Simulation summary

| Compound | Space group | Theory | Result |
|---|---|---|---|
| LaNiCu | Pmma | r2SCAN | electronic DOS at the Fermi energy 0.68 per eV per atom |
| Y(SeO4)F | C2/m | HSE06 | calculated Eg^dir 6.44 eV; calculated Eg^SOC 6.42 eV |
| Na3ScI4Br2 | C2 | r2SCAN+rVV10 | average Na Bader charge 0.87 e; average Sc Bader charge 1.87 e; average I Bader charge -0.73 e; average Br Bader charge -0.78 e |
| AgAsTeO6 | P-31c | r2SCAN | Vzz at the Te nucleus 5.19 ×10²¹ V/m²; (Vxx − Vyy)/Vzz at the Te site 0.00; Vzz at the O nucleus -12.3 ×10²¹ V/m²; (Vxx − Vyy)/Vzz at the O site 0.84; magnitude of CQ(O) 7.62 MHz; O NQR frequency ν_NQR (highest line) 2.07 MHz |
| PuIr2Si2 | P4/nmm | r2SCAN | calculated Eg^SOC 0.00 eV |
| orthorhombic erbium orthoferrite | - | r2SCAN+U | average Er Bader charge 2.20 e; average Fe Bader charge 1.89 e; average O Bader charge -1.36 e |
| C14H12ClNO | Pc | r2SCAN+rVV10 | magnitude of CQ(N) 3.65 MHz; N NQR frequency ν_NQR (highest line) 2.80 MHz; Vzz at the Cl nucleus 34.8 ×10²¹ V/m²; (Vxx − Vyy)/Vzz at the Cl site 0.09; magnitude of CQ(Cl) 68.8 MHz; Cl NQR frequency ν_NQR (highest line) 34.5 MHz |
| Sr2Pd4Ga3Al | P-4m2 | r2SCAN | small-sphere absorption in water over the 400–700 nm range 35 μm²/μm³; small-sphere absorption in water over the 700–1350 nm range 3.9 μm²/μm³ |